First-principles data

[DFT (LDA)] Co2ZrSi2 (I4/mmm), -0.75% uniaxial strain along [110]: density of states N(E) averaged over approximately EF ± 0.2 eV = 0.493 states/eV per atom, strain energy per atom = 0.687 meV atom⁻¹, σ (uniaxial, tension positive) = -2.614 GPa
[PET-OMat-S (machine-learned potential)] ZrTiSi2 (Pmn21), +1.5% uniaxial strain along [100]: cell volume per atom = 16 Å3/atom
[DFT-PBEsol] ordered Ge0.2Si0.8C (R3m, no. 160), at 10 GPa: volume strain εV = -5.177 %
[DFT-PBEsol] Pd6MoSi6 (P6/mmm, no. 191): formation energy = -0.3 eV atom⁻¹